We ran r2SCAN on rhombohedral Lu3(BO3)(CO3)3 [R3c] and found that its cell volume per atom is 12.4 Å3/atom. When trigonal antimony trioxide (Sb2O3) [P321] is calculated with r2SCAN+rVV10, the magnetization M is 0.00 μ_B/atom. When rhombohedral calcium hexafluorosilicate (CaSiF6) [R-3] is calculated with r2SCAN, the ion-clamped dielectric constant is 1.96. We ran r2SCAN, from the optical spectrum on rhombohedral Li18Cu12P13 [R3] (wavelength: 633, thickness: 10) and found that its intraband plasma frequency is 3.36 eV. When cubic Li2MgIn [Fm-3m] is calculated with PBEsol with the coupling to phonons, the γ is 4.00 mJ/(mol K²). We ran r2SCAN+rVV10 on PbSnS2 [P4/mmm] and found that its cell volume per atom is 25.2 Å3/atom. When rhombohedral Ag3HS2 [R-3m] is calculated with r2SCAN with independent particles and r2SCAN's gap, at long wavelengths, the long-wavelength birefringence in the independent-particle approximation is 0.301 and the index of refraction n(λ → ∞) at the independent-particle level is 2.63. When CrB-type ScSi [Cmcm] is calculated with r2SCAN+rVV10, the solar absorptance of a flat surface is 50 %, the plasmonic quality factor −ε1/ε2 at 633 nm is 0.00, the optical reflectivity at a wavelength of 633 nm is 42 % and the difference in %R between polarizations (λ = 633 nm) is 7 points. When SrY3Pt2As4 [R3m] is calculated with r2SCAN, the calculated density is 7.43 g/cm3, the ΔE vs. competing phases is 33 meV/atom, the cohesion energy is 5.16 eV atom⁻¹ and the electronic density of states at the Fermi level N(EF) is 0.14 per eV per atom. We ran r2SCAN on HfTe [P4/nmm] and found that its r2SCAN resistivity of a square wire of width 8 nm at room temperature is 99.5 μΩ-cm. We ran r2SCAN on HgInPb [P3m1] and found that its magnetization M is 0.00 μ_B/atom. We ran r2SCAN on monoclinic ordered Zr1.25Ti0.75GeO6 [C2] and found that its magnetization M is 0.00 μ_B/atom. We ran DD-r2SCANH on monoclinic calcium metavanadate (CaV2O6) [C2/m] and found that its difference between the lowest direct and fundamental band gaps (E_dir − Eg) in DD-r2SCANH is 0.00 eV. We ran r2SCAN+rVV10 on CsGeBrCl2 [P31] and found that its lowest optical phonon frequency at Γ is 26 cm^-1, its max. Gamma-point phonon frequency (incl. LO/TO splitting) is 288 cm^-1 and its mean polar phonon frequency is 63 cm^-1. We ran r2SCAN+rVV10 on rhombohedral LiHfS2 [R-3m] and found that its minimum principal-axis plasma energy ħω_p,min is 1.90 eV, its solar absorptance of a flat surface is 54 %, its plasmonic quality factor −ε1/ε2 at 633 nm is 0.00 and its optical reflectivity at a wavelength of 633 nm is 38 %. When orthorhombic Zn2AlSbN4 [Pmn2_1] is calculated with r2SCAN, the calculated density is 5.72 g/cm3, the ΔE vs. competing phases is 36 meV/atom and the cohesion energy is 3.92 eV atom⁻¹. We ran r2SCAN, of the electrons alone, at long wavelengths on orthorhombic lead chloride iodide (PbICl) [Pnma] and found that its double refraction is 0.122 and its n is 2.574. We ran r2SCAN on cubic Sr2HgWO6 [Fm-3m] and found that its effective mass of electrons is 2.93 mₑ. We ran r2SCAN+D4 on monoclinic GeWO4 [C2/c] and found that its cell volume per atom is 12.7 Å3/atom. When tetragonal KNa2Au3H9 [I4/mmm] is calculated with r2SCAN, the cell volume per atom is 12.4 Å3/atom. When RhAlSi [Pnma] is calculated with r2SCAN, the volume-normalized absorption cross-section of a small spherical particle in water, averaged over λ = 700–1350 nm is 6.6 μm² per μm³ and the volume-normalized absorption cross-section of a small spherical particle in water, averaged over λ = 400–700 nm is 11.0 μm² per μm³. We ran r2SCAN, of the electrons alone, at long wavelengths on hexagonal LiSnN [P6_3mc] and found that its double refraction is 0.667 and its n is 2.924. We ran r2SCAN on orthorhombic Ta2NbN3S3 [Pmmn] and found that its electron DOS mass is 1.58 mₑ, its effective electron mass mn* in the direction of lowest mass is 0.22 mₑ, its electron effective mass in the heaviest direction is 10.15 mₑ, its vertical energy gap from the conduction band edge to the next band up is 0.11 eV, its DOS effective mass md* for holes is 0.48 mₑ and its minimum eigenvalue of the hole effective-mass tensor is 0.14 mₑ. We ran PBEsol with the coupling to phonons on YGaI [P-3m1] and found that its γ is 2.46 mJ/(mol K²). When orthorhombic Ca3Au2Zn4Ga5 [Immm] is calculated with r2SCAN, the magnetization M is 0.00 μ_B/atom. We ran PBEsol on cubic Li2CdGe [F-43m] and found that its calculated density is 5.04 g/cm3 and its electronic density of states at the Fermi level N(EF) is 0.06 per eV per atom. When tetragonal LaCo2SiB [I4mm] is calculated with PBEsol, the logarithmic average phonon frequency ω_log is 19.2 meV and the electron–phonon coupling constant times mean square phonon energy is 210 meV². In the lab, NaVO3 (α, C2/c) shows a static permittivity of 17 (single crystal, along Z). We ran r2SCAN on monoclinic sodium metavanadate (NaVO3) [P2_1/m] and found that its total (electronic + ionic) dielectric constant is 8.0. We ran r2SCAN+rVV10 on Cs2SrMgBr6 [P-3m1] and found that its calculated density is 3.89 g/cm3, its ΔE vs. competing phases is 47 meV/atom and its cohesion energy is 3.48 eV atom⁻¹. We ran DD-r2SCANH on rhombohedral K4MgCl6 [R-3c] and found that its computed band gap Eg is 8.65 eV. When rhombohedral Ba2BiI [R-3m] (temperature: 600, bands: hse06, doping: 20) is calculated with r2SCAN's bands fitted to HSE06's (with spin-orbit coupling), the bandgap of the input band structure (HSE06 with spin-orbit coupling, negative if the bands overlap) is 0.88 eV. We ran HSE06 on cubic Li6CaBr8 [Fm-3m] and found that its computed direct band gap is 5.99 eV.